monoclinic ordered Pb2CdSe1.5Te1.5 (Cm, No. 8) by r²SCAN -> harmonic average of the effective mass of holes over crystal directions 0.218 m_e
tetragonal Cu2GaS4Sc (I-4, No. 82) by WC (remark: doubtful) -> harmonic average of the effective mass of holes over crystal directions 2.681 m_e